Calculations on AlN, layered hexagonal, buckling suppressed by constraint, cation-site dopants Mg (16.7%) and Si (16.7%) (Al₃₂Mg₈Si₈N₄₈ SQS supercell, one configuration, coherent with wurtzite (0001) at +2% biaxial strain) with r2SCAN+rVV10 yield an ECN of N of 3.8 and a mean bond length of nitrogen atoms of 1.860 Å.
Calculations on B3-type AlN with cation-site occupancies of 16.7% Ca and 16.7% Sn (fully relaxed, single Al₃₂Ca₈Sn₈N₄₈ SQS) with r2SCAN+rVV10 yield an ECN of N of 3.5 and a mean bond length of nitrogen atoms of 1.946 Å.
With r2SCAN+rVV10, we obtain for B1-phase GaN with Sr occupying 4.17% and Sn occupying 4.17% of cation sites (fully relaxed, single Ga₄₄Sr₂Sn₂N₄₈ SQS) an ECN of N of 5.6 and a mean bond length of nitrogen atoms of 2.117 Å.
With r2SCAN+rVV10, we obtain for GaN, layered hexagonal, buckling suppressed by constraint, cation-site dopants Zn (8.33%) and Zr (8.33%) (Ga₄₀Zn₄Zr₄N₄₈ SQS supercell, one configuration, coherent with wurtzite (0001) at +2% biaxial strain) an ECN of N of 3.3 and a mean bond length of nitrogen atoms of 1.918 Å.
Calculations on rock salt Al0.75Sc0.25N with Ti on 8.33% of the cation sites and C on 8.33% of the anion sites (stress-free, one quasi-random Al32Sc12Ti4C4N44 cell) with r2SCAN+rVV10 yield an ECN of N of 5.8, a mean bond length of nitrogen atoms of 2.090 Å, an ECN of C of 5.8 and a mean bond length of carbon atoms of 2.086 Å.
Calculations on (Si, C)-codoped rock-salt Al₀.₇₅Sc₀.₂₅N with 8.33% of the cations replaced by Si and 8.33% of the anions by C (fully relaxed, single Al₃₂Sc₁₂Si₄C₄N₄₄ SQS) with r2SCAN+rVV10 yield an ECN of N of 5.5, a mean bond length of nitrogen atoms of 2.062 Å, an ECN of C of 5.3 and a mean bond length of carbon atoms of 2.034 Å.
With r2SCAN+rVV10, we obtain for rock salt AlN with Ca on 16.7% of the cation sites and Ge on 16.7% of the cation sites (stress-free, one quasi-random Al32Ca8Ge8N48 cell) an ECN of N of 4.9 and a mean bond length of nitrogen atoms of 2.044 Å.
Calculations on B3-type AlN with cation-site occupancies of 4.17% Ga and 4.17% Y (fully relaxed, single Al₄₄Ga₂Y₂N₄₈ SQS) with r2SCAN+rVV10 yield an ECN of N of 3.9 and a mean bond length of nitrogen atoms of 1.901 Å.
With r2SCAN+rVV10, we obtain for zinc blende AlN with Li on 2.08% of the cation sites and Hf on 4.17% of the cation sites (stress-free, one quasi-random Al45Hf2LiN48 cell) an ECN of N of 4.0 and a mean bond length of nitrogen atoms of 1.899 Å.
Calculations on AlN, layered hexagonal, buckling suppressed by constraint, cation-site dopants Mg (8.33%) and Zr (8.33%) (Al₄₀Mg₄Zr₄N₄₈ SQS supercell, one configuration, coherent with wurtzite (0001) at +3% biaxial strain) with r2SCAN+rVV10 yield an ECN of N of 4.1 and a mean bond length of nitrogen atoms of 1.926 Å.
Calculations on B3-type GaN with cation-site occupancies of 25% Zn and 8.33% Mo (fully relaxed, single Ga₃₂Zn₁₂Mo₄N₄₈ SQS) with r2SCAN+rVV10 yield an ECN of N of 3.8 and a mean bond length of nitrogen atoms of 1.951 Å.
With r2SCAN+rVV10, we obtain for rock salt AlN with Sr on 8.33% of the cation sites and Sn on 8.33% of the cation sites (stress-free, one quasi-random Al40Sr4Sn4N48 cell) an ECN of N of 5.2 and a mean bond length of nitrogen atoms of 2.054 Å.